Simulation summary

polar o-phase (Pca21) Hf0.5Zr0.5O2 (011) film with 16 layers of metal ions and vacuum on both sides, spontaneous polarization along c, Hf/Zr/Hf/Zr plane sequence, bare slab; r2SCAN+rVV10 (remark: not checked against measurements; it may have no barrier to the lower form; only metastable); ⟨M–O⟩ bond length of 2-coordinated O at the negative polar (P⁻) termination: 2.00 Å; Bader charge averaged over O atoms bound to 2 cations on the face with negative polarization charge: -1.25 e; ⟨M–O⟩ bond length of 3-coordinated O at the negative polar (P⁻) termination: 2.12 Å; Bader charge averaged over O atoms bound to 3 cations on the face with negative polarization charge: -1.31 e
T-phase (P42/nmc) ZrO2 (001) film with 4 layers of metal ions and vacuum on both sides, Miller indices referred to a 3.6 × 3.6 × 5.2 Å cell, 2 H2O adsorbed per 26 Å² surface cell on each side; r2SCAN+rVV10 (remark: not checked against measurements; it may have no barrier to the lower form; only metastable); mean bond distance from surface O to its 2 nearest-neighbor cations: 2.02 Å; avg. Bader charge of surface O (CN = 2): -1.27 e; mean bond distance from surface O to its 4 nearest-neighbor cations: 2.24 Å; avg. Bader charge of surface O (CN = 4): -1.34 e